Calculated properties

aminated monoclinic HfO2(001) with 3.8 × 10¹⁴ cm⁻² bridging NH2 and 3.8 × 10¹⁴ cm⁻² bridging OH, O atom (bonded to C, and to Hf of the surface; accepting an H bond from N) of intact adsorbed HCOOH, adsorbate coverage of 0.95 per nm² / PBEsol ΔSCF on r2SCAN+rVV10 geometries (remark: its lab check passed, but had no case like this; the surface is metastable, as it has a lower form; at best metastable, as a reacted form is lower; less sure, as electrons probably drifted into a level that the hole pulls down) / O 1s core-level binding energy (CLBE, from the surface's pre-adsorption vacuum level, aligned to one measured peak) 537.75 eV / O 1s CLS relative to the substrate component 2.94 eV
chlorinated α-Al2O3(0001) (5.1 terminal Cl/nm², 5.1 bridging OH/nm²), O atom (in C4H10AlO; bonded to C and Al, and to Al of the surface) of the adsorbed product of the step O-H* + AlMe2(OiPr) → O-AlMe(OiPr)* + CH4, adsorbate coverage of 0.73 per nm² / HSE06 ΔSCF on r2SCAN+rVV10 geometries (remark: its lab check passed, but had no case like this; the product may have lower forms) / O 1s core-level binding energy (CLBE, from the surface's pre-adsorption vacuum level, aligned to one measured peak) 538.66 eV / O 1s CLS relative to the substrate component 0.58 eV
InGaZnO4 (amorphous, 6.9 surface OH per nm²), surface O atom (bonded to Zn and Ga, and to Ga of the adsorbate; 0.5 Å below the adsorbate-free surface's top heavy atom) beside intact adsorbed Ga(NMe2)3, adsorbate coverage of 0.86 per nm² / r2SCAN ΔSCF on r2SCAN+rVV10 geometries (remark: its lab check passed, but had no case like this; one small patch, and a learned potential made the glass; the surface is metastable, as it has a lower form; a bond of the surface opens) / O 1s core-level binding energy (CLBE, from the surface's pre-adsorption vacuum level, aligned to one measured peak) 535.06 eV / O 1s CLS relative to the substrate component 0.52 eV / initial-state O 1s chemical shift referenced to the substrate signal 0.05 eV / screening component of the substrate-referenced oxygen 1s binding-energy shift 0.47 eV
amorphous SiO2 bearing 4.1 silicon-bound CH3 groups per square nanometer, O atom (in C12H28HfO4; bonded to C and Hf, and to Si of the surface) of reacted Hf(OiPr)4 (split into C9H21HfO3 (on O) and C3H7O (on Si)), adsorbate coverage of 0.34 per nm² / PBEsol ΔSCF on r2SCAN+rVV10 geometries (remark: its lab check passed, but had no case like this; one small patch, and a learned potential made the glass; other products may be lower) / O 1s core-level binding energy (CLBE, from the surface's pre-adsorption vacuum level, aligned to one measured peak) 537.63 eV / O 1s CLS relative to the substrate component 0.33 eV
hydroxylated (010) surface of β-Ga2O3 with OH densities of 5.8 nm⁻² (terminal) and 5.8 nm⁻² (bridging), surface O atom (bonded to 2 Ga, and to Mg of the adsorbate; 1.8 Å below the adsorbate-free surface's top heavy atom) beside the adsorbed product of the step O-H* + MgCp2 → O-Mg(C5H5)* + CpH, adsorbate coverage of 0.73 per nm² / PBEsol ΔSCF on r2SCAN+rVV10 geometries (remark: its lab check passed, but had no case like this; the product may have lower forms) / O 1s core-level binding energy (CLBE, from the surface's pre-adsorption vacuum level, aligned to one measured peak) 535.23 eV / O 1s CLS relative to the substrate component -0.54 eV
hydroxylated m-ZrO2(-111) slab with 4.5 bridge-bonded OH per nm² of surface, O atom (bonded to C and Si, and to Zr of the surface; accepting an H bond from O; one of 3 alike) of intact adsorbed Si(nPr)(OMe)3, adsorbate coverage of 0.75 per nm² / PBEsol ΔSCF on r2SCAN+rVV10 geometries (remark: its lab check passed, but had no case like this; a bond of the surface opens) / O 1s core-level binding energy (CLBE, from the surface's pre-adsorption vacuum level, aligned to one measured peak) 537.48 eV / O 1s CLS relative to the substrate component 2.65 eV
β-Si3N4(10-10) with 4.5 NH2 and 4.5 NH per nm², O atom (bonded to N and Si of the surface) of adsorbed atomic O, coverage 0.76 per nm² / r2SCAN ΔSCF on r2SCAN+rVV10 geometries (remark: its lab check passed, but had no case like this; at best metastable, as a reacted form is lower; a bond of the surface opens; less sure, as electrons probably drifted into a level that the hole pulls down) / O 1s core-level binding energy (CLBE, from the surface's pre-adsorption vacuum level, aligned to one measured peak) 536.43 eV
clean Al(111), O atom (in C5H7CuO2; bonded to C and Cu) of the adsorbed product of the step Cu(acac)2 → Cu(acac)* + acac*, adsorbate coverage of 0.91 per nm² / r2SCAN ΔSCF on r2SCAN+rVV10 geometries (remark: its lab check passed, but had no case like this; the product may have lower forms) / O 1s core-level binding energy (CLBE, Fermi-level reference, aligned to one measured peak) 531.59 eV
p(2×1)-O/W(110) (0.5 ML, threefold hollow), O atom (in O2Ru; bonded to Ru, and to 2 W of the surface) of reacted RuO4 (split into O2Ru (on W) and 2 × O (on W)), adsorbate coverage of 0.88 per nm² / PBEsol ΔSCF on r2SCAN+rVV10 geometries (remark: its lab check passed, but had no case like this; other products may be lower) / O 1s core-level binding energy (CLBE, Fermi-level reference, aligned to one measured peak) 530.33 eV
GaN(0001) with 0.75 ML NH2 and 0.25 ML NH3 together capping every top Ga atom, O atom (in C5HF6O2, which has no bond to the surface; bonded to C; accepting an H bond from N; one of 2 alike) of reacted hexafluoroacetylacetone (enol) (split into C5HF6O2 (with no bond to the surface) and H (on N)), adsorbate coverage of 0.95 per nm² / r2SCAN ΔSCF on r2SCAN+rVV10 geometries (remark: its lab check passed, but had no case like this; the slab has an unscreened polarization field; the slab's own field lowers the top's lines by roughly 0.2 eV against the substrate's; other products may be lower) / O 1s core-level binding energy (CLBE, from the surface's pre-adsorption vacuum level, aligned to one measured peak) 535.25 eV
OH- and H-passivated Ge(100)-2×1 (one of each per dimer, OH lining one side of the row and H the other), surface O atom (bonded to Ge, and to Zr of the adsorbate; 0.1 Å above the adsorbate-free surface's top heavy atom) beside the adsorbed product of the step O-H* + ZrCl4 → O-ZrCl3* + HCl, adsorbate coverage of 0.78 per nm² / PBEsol ΔSCF on r2SCAN+rVV10 geometries (remark: its lab check passed, but had no case like this; the product may have lower forms) / O 1s core-level binding energy (CLBE, from the surface's pre-adsorption vacuum level, aligned to one measured peak) 535.23 eV
TiN(111) with a complete O monolayer at the would-be N positions and 1/3 ML of H bound to O, surface O atom (bonded to 3 Ti, and to Si of the adsorbate; 0.2 Å above the adsorbate-free surface's top heavy atom) beside the adsorbed product of the step O-H* + Si2Cl6 → O-Si(SiCl3)Cl2* + HCl (SiCl3 = trichlorosilyl), adsorbate coverage of 1.08 per nm² / RPBE ΔSCF on r2SCAN+rVV10 geometries (remark: its lab check passed, but had no case like this; an idealized termination; the product may have lower forms) / O 1s core-level binding energy (CLBE, Fermi-level reference, aligned to one measured peak) 532.04 eV
bare Cu2O(111), surface O atom (bonded to H and 3 Cu; 0.3 Å below the adsorbate-free surface's top heavy atom) beside reacted hexafluoroacetylacetone (enol) (split into C5HF6O2 (on Cu) and H (on O)), coverage 0.81 per nm² / r2SCAN ΔSCF on r2SCAN+rVV10 geometries (remark: its lab check passed, but had no case like this; another termination may be more stable; the surface is metastable, as it has a lower form; includes a rearrangement of the slab; other products may be lower) / O 1s core-level binding energy (CLBE, from the surface's pre-adsorption vacuum level, aligned to one measured peak) 537.84 eV / O 1s CLS relative to the substrate component 2.10 eV / initial-state O 1s chemical shift referenced to the substrate signal 0.96 eV / screening component of the substrate-referenced oxygen 1s binding-energy shift 1.14 eV
metal-insulator-metal stack (amorphous SiO2, W(110) electrodes, O excess of 1.8 atoms/nm²), added O atom (bonded to 3 W at 1.99 to 2.13 Å; 1.2 Å outside the electrode's outer plane) at interstitial O (1.2 Å outside the electrode's outer plane) in a stack / LAK ΔSCF on r2SCAN geometries (remark: atoms' shifts narrowly missed their lab check; one small model of the interface; the stack has a lower, rebuilt form; the oxide's binding energies are probably too high) / O 1s XPS peak position in binding energy (EF = 0, calibrated to one measured peak) 530.33 eV
fluorinated ZnO(10-10) surface of wurtzite, 11.9 F per nm², surface O atom (bonded to 2 Zn, and to Ta of the adsorbate; 1.4 Å below the adsorbate-free surface's top heavy atom) beside reacted TaCl5 (split into Cl4Ta (on F, O and Zn) and Cl (on Zn)), adsorbate coverage of 0.75 per nm² / PBEsol ΔSCF on r2SCAN+rVV10 geometries (remark: its lab check passed, but had no case like this; the surface is metastable, as it has a lower form; other products may be lower) / O 1s core-level binding energy (CLBE, from the surface's pre-adsorption vacuum level, aligned to one measured peak) 538.18 eV / O 1s CLS relative to the substrate component 0.99 eV
hydroxylated hexagonal La2O3(0001), with 10.0 OH per nm², surface O atom (bonded to H and 3 La; donating an H bond to O; 0.8 Å below the adsorbate-free surface's top heavy atom) beside reacted HCOOH (split into CHO2 (on La) and H (on O)), coverage 0.83 per nm² / PBEsol ΔSCF on r2SCAN+rVV10 geometries (remark: its lab check passed, but had no case like this; one of several forms of this termination; the surface is metastable, as it has a lower form; other products may be lower; a little less sure, as it converged slowly) / O 1s core-level binding energy (CLBE, from the surface's pre-adsorption vacuum level, aligned to one measured peak) 533.91 eV
clean bixbyite In2O3(111) surface, surface O atom (bonded to 2 In, and to Si of the adsorbate; 0.2 Å above the adsorbate-free surface's top heavy atom) beside reacted SiHCl3 (split into Cl2HSi (on O) and Cl (on In)), adsorbate coverage of 0.56 per nm² / HSE06 ΔSCF on r2SCAN+rVV10 geometries (remark: its lab check passed, but had no case like this; other products may be lower) / O 1s core-level binding energy (CLBE, from the surface's pre-adsorption vacuum level, aligned to one measured peak) 536.74 eV / O 1s CLS relative to the substrate component 1.83 eV
hydroxylated rutile SnO2(110), 4.7 OH_t and 4.7 OH_b per nm², O atom (in C2H8NOSn; bonded to H and Sn) of the adsorbed product of the step (O)2Sn(NMe2)2* + H2O → (O)2Sn(NMe2)(OH)* + HNMe2 (earlier: Sn(NMe2)4 binds at O-H and loses NMe2 as HNMe2, then the grafted group loses NMe2 as HNMe2 to another O-H), adsorbate coverage of 0.78 per nm² / PBEsol ΔSCF on r2SCAN+rVV10 geometries (remark: its lab check passed, but had no case like this; one NMe2 had taken a further hydrogen beforehand, which the equation doesn't show; the product may have lower forms) / O 1s core-level binding energy (CLBE, from the surface's pre-adsorption vacuum level, aligned to one measured peak) 536.96 eV / O 1s CLS relative to the substrate component 1.01 eV
O-covered Ir(111) (0.25 ML, fcc sites, 2×2), surface O atom (bonded to 3 Ir, and to Ge of the adsorbate; 0.1 Å above the adsorbate-free surface's top heavy atom) beside intact adsorbed GeCl4, adsorbate coverage of 0.98 per nm² / RPBE ΔSCF on r2SCAN+rVV10 geometries (remark: its lab check passed, but had no case like this; at best metastable, as a reacted form is lower) / O 1s core-level binding energy (CLBE, Fermi-level reference, aligned to one measured peak) 530.73 eV
amorphous HfO2 between W(110) electrodes with 6.2 more O per nm², O atom (bonded to 2 Hf at 2.10 to 2.25 Å and 2 W at 2.14 to 2.28 Å; 2.9 Å from the defect's centre; 1.7 Å into the amorphous HfO2 from the electrode's outer plane) at interstitial H (1.2 Å outside the electrode's outer plane) in a stack / r2SCAN ΔSCF (remark: atoms' shifts narrowly missed their lab check; one small model of the interface; the stack has a lower, rebuilt form; the oxide's binding energies are probably too high) / O 1s XPS peak position in binding energy (EF = 0, calibrated to one measured peak) 530.98 eV
o-Hf0.5Zr0.5O2 layer with a TiN(111) electrode on each side, O atom (bonded to 2 Hf at 2.03 to 2.05 Å and 1 Zr at 2.23 Å; 2.8 Å from the defect's centre; 4.2 Å into the orthorhombic Hf0.5Zr0.5O2 from the electrode's outer plane that the polarization points towards) at Al on Zr's site (2.8 Å into the orthorhombic Hf0.5Zr0.5O2 from the electrode's outer plane that the polarization points towards) in a stack / r2SCAN ΔSCF (remark: atoms' shifts narrowly missed their lab check; one small model of the interface; the stack's own moments are left out; the oxide's binding energies are probably too high) / O 1s XPS peak position in binding energy (EF = 0, calibrated to one measured peak) 531.18 eV
metal-insulator-metal stack (amorphous Ta2O5, TiN(001) electrodes, O excess of 5.2 atoms/nm²), O atom (bonded to 2 Ta at 1.90 to 2.05 Å with an angle of 130°; 1.8 Å from the defect's centre; 3.2 Å into the amorphous Ta2O5 from the electrode's outer plane) at an O vacancy (1.9 Å into the amorphous Ta2O5 from the electrode's outer plane) in a stack / PBEsol ΔSCF on r2SCAN geometries (remark: atoms' shifts narrowly missed their lab check; one small model of the interface; a lower structure may be missing; the oxide's binding energies are probably too high) / O 1s XPS peak position in binding energy (EF = 0, calibrated to one measured peak) 530.21 eV
OH-terminated MgO(111) with a bridging OH density of 13.1 nm⁻², surface O atom (bonded to 3 Mg, and to W of the adsorbate; 0.4 Å above the adsorbate-free surface's top heavy atom) beside intact adsorbed WF6, adsorbate coverage of 1.09 per nm² / r2SCAN ΔSCF on r2SCAN+rVV10 geometries (remark: its lab check passed, but had no case like this; at best metastable, as a reacted form is lower; a bond of the surface opens) / O 1s core-level binding energy (CLBE, from the surface's pre-adsorption vacuum level, aligned to one measured peak) 533.79 eV / O 1s CLS relative to the substrate component 1.56 eV / initial-state O 1s chemical shift referenced to the substrate signal 2.15 eV / screening component of the substrate-referenced oxygen 1s binding-energy shift -0.59 eV
OH- and H-passivated Si(100)-2×1 (one of each per dimer, OH lining one side of the row and H the other), surface O atom (bonded to H and Si, and to B of the adsorbate; donating an H bond to O; level with the adsorbate-free surface's top heavy atom) beside intact adsorbed BMe3, adsorbate coverage of 0.85 per nm² / PBEsol ΔSCF on r2SCAN+rVV10 geometries (remark: its lab check passed, but had no case like this; the surface is metastable, as it has a lower form) / O 1s core-level binding energy (CLBE, from the surface's pre-adsorption vacuum level, aligned to one measured peak) 537.11 eV
amorphous Al2O3 between TiN(001) electrodes, O atom (bonded to 3 Al at 1.77 to 1.87 Å; 3.3 Å from the defect's centre; 5.4 Å into the amorphous Al2O3 from the electrode's outer plane) at an O vacancy (2.2 Å into the amorphous Al2O3 from the electrode's outer plane) in a stack / LAK ΔSCF on r2SCAN geometries (remark: atoms' shifts narrowly missed their lab check; one small model of the interface; the stack has a lower, rebuilt form; the oxide's binding energies are probably too high) / O 1s XPS peak position in binding energy (EF = 0, calibrated to one measured peak) 532.66 eV
metal-insulator-metal stack (amorphous Al2O3, Mo(110) electrodes, O excess of 6.2 atoms/nm²), O atom (bonded to 1 B at 1.37 Å and 1 Al at 1.77 Å with an angle of 119°; bonded to the added B; 2.5 Å into the amorphous Al2O3 from the electrode's outer plane) at interstitial B (1.2 Å outside the electrode's outer plane) in a stack / LAK ΔSCF on r2SCAN geometries (remark: atoms' shifts narrowly missed their lab check; one small model of the interface; the stack has a lower, rebuilt form; includes a wider rearrangement of the stack; atoms move off their sites; the oxide's binding energies are probably too high) / O 1s XPS peak position in binding energy (EF = 0, calibrated to one measured peak) 531.31 eV
clean Pt(111), O atom (bonded to H and C) of intact adsorbed HCOOH, adsorbate coverage of 0.94 per nm² / RPBE ΔSCF on r2SCAN+rVV10 geometries / O 1s core-level binding energy (CLBE, Fermi-level reference, aligned to one measured peak) 533.00 eV